{"formula": "Hf2Co6C", "sg": "Fm-3m", "xc": "HSE06", "net magnetic moment [μB per atom]": 0.24}